Simulation summary

Ni3HfO5 (space group Cm, No. 8) by r²SCAN+U => ΔH_f -2.00 eV/atom
Pd5Ag2Si3 (space group Cm) by r2SCAN meta-GGA => ΔH_f -0.47 eV/atom
manganese dibromide (space group R-3m, No. 166) by r²SCAN+U+rVV10 => ΔH_f -1.26 eV/atom [expt.: MnBr2 (hexagonal, P-3m1): formation enthalpy = -384.9 kJ/mol, or -1.33 eV/atom (298 K)]
hafnium dioxide (space group Pbcn, No. 60), spin-unpolarized by r2SCAN meta-GGA => ΔH_f -3.77 eV/atom [expt.: HfO2 (monoclinic, P21/c): formation enthalpy = -3.9547 eV/atom (298 K)]
KSrNbVO6 (space group Fddd, No. 70) by r2SCAN meta-GGA => ΔH_f -2.87 eV/atom
Zr2Cr3Si5 (space group P-4m2, No. 115) by r2SCAN meta-GGA => ΔH_f -0.31 eV/atom
Cu4SnTe4 (space group P-1, No. 2) by r²SCAN+rVV10 => ΔH_f -0.10 eV/atom
Pt4CuSb3 (space group P1, No. 1) by r²SCAN+rVV10 => ΔH_f -0.19 eV/atom